Simulation summary

| Formula | Symmetry | System | Theory | Result |
|---|---|---|---|---|
| TiNb2TaC4 | P4/mmm | Zr substituting for Ta, 1 in 4 | r2SCAN meta-GGA | density of states within about 0.4 eV of the Fermi level 0.330 states/eV per atom |
| Fe2Pt5Ni3 | P4/mmm | - | r2SCAN meta-GGA | density of states within about 0.4 eV of the Fermi level 0.908 states/eV per atom; spin polarisation near the Fermi level -62.10 %; largest spin moment on one atom 3.312 μB |
| Au3CoNi3 | Imm2 | - | r2SCAN meta-GGA | density of states within about 0.4 eV of the Fermi level 0.943 states/eV per atom; spin polarisation near the Fermi level -63.54 %; largest spin moment on one atom 2.009 μB |
| NiRu2Y3 | P4/mmm | - | HISS | density of states within about 0.4 eV of the Fermi level 0.357 states/eV per atom |
| C3W4 | I4/mmm | - | BLYP | density of states within about 0.4 eV of the Fermi level 0.407 states/eV per atom |
| PPd8Si2 | C2/m | - | HSE06 hybrid DFT | density of states within about 0.4 eV of the Fermi level 0.254 states/eV per atom |
| Hf2MoSi2Ta | Pmc21 | vanadium replacing Ta, 1/4 substitution | DFT (PBEsol) | density of states within about 0.4 eV of the Fermi level 0.324 states/eV per atom |
| Mg2FeCu7In2 | Cmm2 | close pair | DFT (PBEsol) | density of states within about 0.4 eV of the Fermi level 0.508 states/eV per atom; spin polarisation near the Fermi level -16.05 %; net spin moment of the cell 4.619 μB; largest spin moment on one atom 2.299 μB |